Crystal  Symmetry  Functional  Shear modulus (Hill average) [GPa]  Young's modulus (Hill average) [GPa]  Energy relative to the P4/mmm structure [meV/atom]  Poisson's ratio (Hill average)  Longitudinal speed of sound in a polycrystal [km/s]  Transverse speed of sound in a polycrystal [km/s]
cubic CaO6Sn2Sr  Fm-3m, #225  rigid-ion Morse (force field)  93.62  234.3  2.01  0.251  6.973  4.019